{"compound": "BrCl₅Cs₂Si", "space_group": "I4mm, no. 107", "method": "PBEsol+D3", "cell volume per atom [Å³/atom]": 29.3}
{"compound": "Cd₅SSe₃Te", "space_group": "P1, no. 1", "method": "HSE06", "cell volume per atom [Å³/atom]": 29.4}